Simulation summary

| Formula | Case | Theory | Remark | Result |
|---|---|---|---|---|
| outward N diffusion at Rh(100) | 1.7 at./nm² of N, subsurface-to-surface migration between the most stable sites, starting depth up to 2.15 Å | r2SCAN+rVV10 on rescaled rev-vdW-DF2 geometries | - | overall barrier (without zero-point energy) 0.08 eV |
| inward diffusion of C at the stepped Ir(211) surface | 1.4 C atoms/nm², from its most stable site on the surface to that up to 2.15 Å deep | RPBE on rescaled rev-vdW-DF2 geometries | - | overall barrier (without zero-point energy) 1.19 eV |
| outward O diffusion at Al-terminated θ-CuAl2(001) | subsurface (up to 2.15 Å deep) → surface, most stable site of each, for the weakest-bound O at 5.5 atoms/nm² (4/cell), others still adsorbed | RPBE on rescaled rev-vdW-DF2 geometries | not checked against measurements | overall barrier (without zero-point energy) 0.85 eV |
| inward transport of atomic hydrogen at the PtSi (011) facet terminated by silicon | axes b < a < c, 1.3 H atoms/nm², from its most stable site on the surface to that up to 2.37 Å deep | BEEF-vdW on rescaled rev-vdW-DF2 geometries | not checked against measurements; run without spin, though it may be magnetic | overall barrier (without zero-point energy) 2.15 eV |
| biaxially strained Cl-covered Si(001)-(2×1), ε = −1.5% | reaction GeH4(g) + Cl* → H* + GeH3Cl(g) (exchange with a surface group; the two bonds swap partners) at a surface Si atom, 2.29 nm² supercell | HSE06-D3(BJ)//r2SCAN+rVV10 | not checked against measurements; includes a rearrangement after desorption | overall barrier (largest rise from any state to a later one, desorption included) 1.65 eV |
| diffusion of subsurface C toward the Al/Sc-terminated Al3Sc(111) surface | 1.1 at./nm² of C, subsurface-to-surface migration between the most stable sites, starting depth up to 2.15 Å | BEEF-vdW on rescaled rev-vdW-DF2 geometries | not checked against measurements | overall barrier (without zero-point energy) 1.15 eV |
| α-cristobalite SiO2(101) with 4.9 single silanols per nm² | reaction O-SiH2I* + OH → O-SiH2(OH)* + I (ligand's substitution by a radical; following O-H* + SiH2I2 → O-SiH2I* + HI; the grafted Si is bonded to one O of the surface), 1.63 nm² cell | RPBE//r2SCAN+rVV10 | not checked against measurements; no saddle was found | overall barrier (largest rise from any state to a later one, desorption included) 0.00 eV |
| outward diffusion of H at the Ni-terminated δ-Ni2Si(100) surface | axes b < a < c, 1.9 H atoms/nm², from its most stable site 2.15 to 4.3 Å deep to that up to 2.15 Å deep | rev-vdW-DF2 | not checked against measurements | overall barrier (without zero-point energy) 0.27 eV; zero-point correction to the barrier 0.03 eV; rate prefactor (300 °C) 6.3e+12 s⁻¹ |